Q: What does DFT (r2SCAN) give for CaAu2GaAl (P4/nmm)?
A: The resistivity times mean free path along worst axis is 50.3 ×10⁻¹⁶ Ω m².

Task: estimate the DFT (r2SCAN) result for MgRh6Ge3P (P-6m2).
Answer: resistivity times mean free path along worst axis 21.1 ×10⁻¹⁶ Ω m²